Computed values

DFT (r2SCAN) run on AuPd₃Mg₂ (111) (#123) finished: surface energy σ = 1.27 J/m²
DFT (r2SCAN) run on Hg₂CsBr₅ (#11) finished: ε_∞ = 3.91
DFT (r2SCAN) run on α-calcium metal (311) finished: work function Φ = 2.80 eV; vs expt.: Ca (Fm-3m): work function 2.87 eV (photoelectric)
DFT (r2SCAN) run on AgZnGaSe3 (Cc) finished: shear modulus = 22 GPa, Young's modulus = 58 GPa
HSE06 with independent particles run on ordered Mg₀.₂₅Zn₀.₇₅Te (#121) finished: ε_∞ (HSE06-IPA) = 6.45, optical absorption coefficient at 248 nm (HSE06 bands) = 79.31 per μm
r²SCAN+rVV10 run on titanium tritelluride (100) (#11) finished: surface energy σ = 0.26 J/m²
r²SCAN, from the optical spectrum run on Sc11Ru4 (Fm-3m) finished: plasma frequency of the Drude term = 1.64 eV
r²SCAN, with independent particles run on post-spinel Ru₂NaO₄ finished: extinction coefficient k of the film at 193 nm = 1.35, 193 nm refractive index (RI) of the film = 2.60, film thickness required to reach an optical density of 3 at 193 nm = 76 nm